am-InGaZnO4, O atom (neighbours Zn at 1.94 Å (which has 4 O), Zn at 1.95 Å (4 O), Zn at 2.06 Å (5 O), In at 2.51 Å (6 O); 3.32 Å from the defect) at an O vacancy (charge 0; the missing O was bonded to 2 In and 2 Zn; nearest metals In at 1.7 Å, Zn at 1.8 Å, In at 2.4 Å, Ga at 3.0 Å and Zn at 3.5 Å)
functional: r2SCAN with a full core hole
remark: such values missed their lab check; a learned potential made the glass; includes a lasting rearrangement of the glass
shift of the onset of the O K-edge absorption (relative to the same atom without the defect): -0.61 eV
shift of the centroid of the O K-edge absorption (relative to the same atom without the defect): -0.46 eV